Computed values

Q: What does ωB97M-V//ωB97X-D3(BJ) give for gaseous CH3SCH2 (remark: not checked against measurements)?
A: The adiabatic IP is 6.96 eV.

Task: estimate the ωB97M-V//ωB97X-D3(BJ) result for loss of OH from gas-phase FeO(OH)2⁺ to form FeO(OH)⁺ (remark: not checked against measurements; a ground state's spin is unsure; spin-contaminated).
Answer: ΔE of dissociation at 0 K 2.36 eV